| Formula | Space group | System | Functional | Phonon frequency ω of the strongest Raman-active mode with 700 < ω < 1400 cm⁻¹ [cm^-1] | Raman scattering efficiency of the strongest peak in the 700–1400 cm⁻¹ range [10⁻⁹ per cm and steradian] | Combined scattering efficiency of all Raman peaks from 700 to 1400 cm⁻¹ (longitudinal optical phonons omitted) [10⁻⁹ per cm and steradian] | Fraction of the full spectrum's integrated Raman intensity due to the strongest line from 700 to 1400 cm⁻¹ [%] | Maximum zone-center phonon frequency without the nonanalytic correction [cm^-1] |
|---|---|---|---|---|---|---|---|---|
| aluminum molybdenum oxide (Al2Mo3O12) | R-3, No. 148 | window: 700 1400 | r²SCAN | 1012 | 172.0 | 302.4 | 29 | 1044 |